Simulation summary

Q: What does r²SCAN+rVV10 give for the NbOI2-type NbOBr2 monolayer (at +4% strain along the halogen-bridged axis with the other axis held, in a form with no polar shift, on the polar form's lattice) (remark: not checked against measurements)?
A: The energy relative to the polar phase is 25.34 meV per 8-atom cell.

Task: estimate the LDA result for a single layer of NbOI2-type NbOI2 (at +2% strain along the metal-oxygen chain axis with the other axis held, in a form with no polar shift, on the polar form's lattice) (remark: not checked against measurements).
Answer: energy relative to the polar phase 26.70 meV per 8-atom cell

Task: estimate the r²SCAN+rVV10 result for the NbOI2-type NbOCl2 monolayer (lowest form kept from a search in a 1×2 cell, on the polar form's lattice, space group Pm) (remark: not checked against measurements; only roughly relaxed, and may have returned to the polar or another known form).
Answer: energy relative to the polar phase 3.00 meV per 8-atom cell, magnitude of the electrostatic potential step across it 0.000 V and thickness t between the top and bottom planes of atoms 3.91 Å